Ba2GaAsP (space group Pmmn), (100) surface, 8.6 Å film by r2SCAN => electron affinity χ 2.69 eV
HgP$_2$(11-20) surface (space group P6$_3$/mmc), 4.9 Å thick film by r2SCAN => electron affinity χ 3.72 eV
As2O3 (space group C2), sheet, 1 layer by HSE06+D3 => electron affinity χ 1.36 eV
AgCaAsO$_4$(100) surface (space group I-4), 13.9 Å thick film by PBEsol => electron affinity χ 4.11 eV
Cu2SiSe3 (space group Cmc21), (100) surface, 5.7 Å film by HSE06 => electron affinity χ 3.53 eV
ytterbium dibromide(010) surface (space group Pnnm), 6.8 Å thick film by HSE06 (remark: 4f levels left out) => electron affinity χ 2.52 eV
ZnCdS$_2$(100) surface (space group P-4m2), 17.7 Å thick film by MS-B86bl => electron affinity χ 3.89 eV
lithium aluminum diselenide(110) surface (space group I-42d), 4.1 Å thick film by HSE06 => electron affinity χ 2.80 eV
Zn$_2$Hg$_3$Te$_5$(100) surface (space group C2), 20.0 Å thick film by HSE06 => electron affinity χ 4.37 eV
thallium monochloride(001) surface (space group Fm-3m), 12.7 Å thick film by sX-LDA => electron affinity χ 2.67 eV
K2AuCoO4 (space group Amm2), (010) surface, 8.8 Å film by HISS => electron affinity χ 1.46 eV
CrCoS$_2$Br$_2$ (space group P2$_1$/m), two-dimensional crystal, 2 ML by r2SCAN+rVV10 => electron affinity χ 5.73 eV
CuAsO$_2$ (space group P-1), two-dimensional crystal, 1L by PBEsol+D3(BJ) => electron affinity χ 2.79 eV
Pb$_2$CsF$_5$(100) surface (space group I4/mmm), 11.8 Å thick film by r2SCAN+rVV10 (remark: doubtful: the cell's symmetry or starting geometry may have kept it from a lower structure) => electron affinity χ 1.51 eV
GaAl2As3 (space group P63mc), (10-10) surface, 6.9 Å film by EV93 => electron affinity χ 3.30 eV
antimony oxysulfide(100) surface (space group Cmc2$_1$), 7.7 Å thick film by HISS+SOC (remark: doubtful: the cells may differ in a second way, such as a distortion that only some of them made, so their differences needn't come from the stated change) => electron affinity χ 3.79 eV
Ga$_6$Te$_5$Se, two-dimensional crystal by r2SCAN (remark: doubtful) => electron affinity χ 3.51 eV
Sr2FeReO6 (space group I4/m), (100) surface, 5.5 Å film by r2SCAN+rVV10 => electron affinity χ 3.30 eV
Cd3S2Te (space group P63mc), (10-10) surface, 7.4 Å film by HISS => electron affinity χ 3.84 eV
ZrAg$_2$Cl$_6$(0001) surface (space group R-3), 11.7 Å thick film by HSE12s => electron affinity χ 4.11 eV
Li$_2$BrI(010) surface (space group Cm), 10.8 Å thick film by LDA => electron affinity χ 2.16 eV
RhGeTe(001) surface (space group Pbca), 11.5 Å thick film by HSE06 => electron affinity χ 4.75 eV
BiCuTlCl$_6$(100) surface (space group C2), 10.4 Å thick film by r2SCAN+rVV10 => electron affinity χ 6.34 eV
RbBS$_2$, (11-20)-oriented film, ~8 Å thick by HSE06 => electron affinity χ 0.94 eV
CaSnO3 (space group R-3), (11-20) surface, 5.5 Å film by BLYP => electron affinity χ 3.22 eV
LiSrAs (space group Pnma), (010) surface, 11.2 Å film by sX-LDA => electron affinity χ 2.14 eV
BiSb$_3$Se$_4$Te$_2$, two-dimensional crystal by r2SCAN => electron affinity χ 4.70 eV
TlK$_2$Br$_3$(100) surface (space group Immm), 9.3 Å thick film by SCAN+rVV10 => electron affinity χ 1.60 eV
lead(II) titanate(010) surface (space group C2/m), 7.6 Å thick film by LDA => electron affinity χ 2.98 eV
NaLiTe (space group P4/nmm), (100) surface, 9.0 Å film by sX-LDA => electron affinity χ 2.65 eV
Na4OI2 (space group I4/mmm), (100) surface, 6.9 Å film by r2SCAN+D4 => electron affinity χ 2.03 eV
IrSiTe(100) surface (space group P2$_1$/c), 5.8 Å thick film by HSE06 => electron affinity χ 5.09 eV